Computed values

PBE+D3 gives the (100) surface of InGa2Al2Sb5 in Imm2 (4.5 Å film) an ionization potential of 4.91 eV.
PBEsol predicts that Hg incorporated on the Al sublattice (Hg_Al) in α-CuAlCl4 (1 out of 4) has a c lattice constant of 9.640 angstrom, an average bond length at the dopant site (4 nearest neighbors) of 2.499 angstrom and a relative change in mean atomic volume of 4.601 %.
PBE+D4 gives a two-dimensional crystal of monoclinic P2Se3 in P21/c (thickness of 2 layers) a conduction band minimum below the vacuum level of 3.68 eV.
LDA predicts that a (11-20)-oriented surface of trigonal MgCdZnO3 in P3m1 (6.3 Å thick film) has a conduction band minimum below the vacuum level of 4.66 eV.
PBE predicts that tetragonal FeCo2 in I4/mmm has a mean density of states in a window of roughly ±0.2 eV centred on E_F of 0.792 states/eV per atom, an average v_F of 3.726 10⁵ m/s, a spin polarization around the Fermi energy of -47.51 % and a maximum spin magnetic moment on a single atom of 2.488 μ_B.
PBE+D3(BJ) predicts that trigonal TlGaSSe in P3m1 has a formation enthalpy of -0.34 eV atom⁻¹.
PET-MAD-S 1.6+D3(BJ) (machine-learned potential) gives InAlSb2 in R3m a volume per atom of 31.6 Å^3/atom.
RPBE gives FeB-type TiSi a mean density of states in a window of roughly ±0.2 eV centred on E_F of 0.287 states/eV per atom.
PBEsol predicts that N substituting for C (site 2 of 3) in SiGe5C6 in P31m (1 in 18) has a substitution energy E_sub of 0.40 eV.
PET-OMat-S (machine-learned potential) gives TaVP2 in Imm2 an arithmetic mean of the Voigt and Reuss shear moduli of 107.4 GPa and an isotropic Young's modulus in the Voigt–Reuss–Hill (VRH) scheme of 268.1 GPa.
PBE gives a (11-20)-oriented surface of trigonal Al2NP in P3m1 (5.2 Å thick film) a surface energy per unit area of 0.67 J/m².
LAK gives a neutral C vacancy in Si3C in P-4m2 (under +1.2% of biaxial strain in the (001) plane, 32-atom cell) a mean density of states in a window of roughly ±0.4 eV centred on E_F of 0.103 states/eV per atom.
RPBE gives a (1 0 0)-oriented surface of tetragonal Al3Sb2P in I-4m2 (10.6 Å thick film) a conduction band minimum below the vacuum level of 4.31 eV.
LDA gives rhombohedral GeIn2Te4 in R-3m an arithmetic mean of the Voigt and Reuss shear moduli of 15.43 GPa, an isotropic Young's modulus in the Voigt–Reuss–Hill (VRH) scheme of 40.63 GPa, an elastic modulus C11 of 78.49 GPa, an elastic modulus C12 of 30.83 GPa, an elastic modulus C13 of 26.16 GPa and an elastic modulus C33 of 36.67 GPa.
PBE gives a (100) surface slab of IrSi (thickness ≈ 8 Å, Al substituted for the outermost Si) a mean nearest-neighbour (NN) spacing of 2.427 angstrom, a thickness excluding van der Waals radii of 7.593 angstrom and a distance from a substituted site to the nearest host atom in the film of 2.493 angstrom.
r2SCAN gives cubic Cr3CuC in Pm-3m (remark: doubtful: the average over energy may be far from the value at the Fermi level itself, and can even change the other way) a mean density of states in a window of roughly ±0.4 eV centred on E_F of 1.158 states/eV per atom.
PBE predicts that a neutral H interstitial (H_i) in rhombohedral Ti8C5 in R-3m (26-atom supercell, referenced to the pure elements) has a formation energy of -0.92 eV.
revPBE gives a sheet of NbSeSBr2 in C2/m (2 layers) a conduction band minimum below the vacuum level of 4.22 eV.
HSE03 gives a (0 0 1)-oriented surface of wolframite-type ScTaO4 (5.1 Å thick film) a calculated minimum direct band gap of 4.146 eV.
PBE+D3(BJ) gives monoclinic LuTaS2Se2 in Pm a volume per atom of 22.6 Å^3/atom.
PBE0@PBE predicts that a (0 1 0)-oriented surface of orthorhombic Ta2O5 in Pmmn (19.7 Å thick film) has a calculated E_g of 3.57 eV. In the lab, bulk Ta2O5 (phase not stated) shows a band gap of 4.2 eV (300 K).
PBEsol predicts that rhombohedral NaInS2 in R-3m has an elastic modulus C44 of 26.89 GPa, an isotropic Poisson ratio (VRH) of 0.248, a polycrystalline P-wave velocity of 4.772 km/s, a polycrystalline shear wave velocity of 2.761 km/s and an elastic Debye temperature θ_D of 332.1 K.
r2SCAN predicts that In incorporated on the Sn sublattice (In_Sn) in rhombohedral TiSn3S8 in R-3m (1 out of 6) has a lattice constant a of 7.429 angstrom, a c lattice constant of 17.42 angstrom, an average bond length at the dopant site (6 nearest neighbors) of 2.627 angstrom and a relative change in mean atomic volume of 0.337 %.
MACE-MPA-0 (machine-learned potential) gives the (111) surface of L12 Pt3Zn in Pm-3m (8.9 Å film) a surface energy per unit area of 1.45 J/m².